Simulation summary

We ran r²SCAN on a single oxygen vacancy near the interface between (100)-oriented orthorhombic Hf0.5Zr0.5O2 and the amorphous SiO2 beneath it (site in the amorphous SiO2 film, 4.4 Å off interface 1, CN = 2 (Si)) (remark: one site in one model; not converged with the cell's size; the same calculation in HSE06 missed its lab check) and found that its transition level above valence band of orthorhombic Hf0.5Zr0.5O2 (+2/0) is 3.41 eV.